{"formula": "MgPb2S2Se", "sg": "I4/mmm", "xc": "DFT-LDA", "volume [Å³/atom]": 23.3}
{"formula": "tetragonal TiMoCN", "sg": "P4mm", "xc": "HSE", "density of states within about 0.2 eV of the Fermi level [states/eV per atom]": 0.405}
{"formula": "tetragonal ordered Sc2Hf0.5Ti0.5In3", "sg": "I4/mmm", "xc": "DFT-LDA", "density of states within about 0.4 eV of the Fermi level [states/eV per atom]": 0.925, "spin polarisation near the Fermi level [%]": 0.46, "largest spin moment on one atom [μB]": 0.020}
{"formula": "Ir2CuNiAl4", "sg": "C222", "xc": "HSE", "remark": "without LO-TO splitting", "highest zone-center phonon [cm-1]": 511}
{"formula": "tetragonal TaV3Pd4", "sg": "I4mm", "xc": "PET-OMat-S (machine-learned potential)", "bulk modulus [GPa]": 181}
{"formula": "orthorhombic ordered Ge0.75Si0.25", "sg": "Pmma", "case": "biaxially strained by +3% in the (010) plane", "xc": "DFT-LDA", "remark": "without LO-TO splitting", "highest zone-center phonon [cm-1]": 387}
{"formula": "tetragonal WFe4", "sg": "I4/mmm", "xc": "r²SCAN", "volume [Å³/atom]": 12.4}
{"formula": "MgPt6Zn", "sg": "Fm-3m", "xc": "SG4", "longitudinal speed of sound in a polycrystal [km/s]": 4.492, "transverse speed of sound in a polycrystal [km/s]": 2.296, "elastic Debye temperature [K]": 312.7}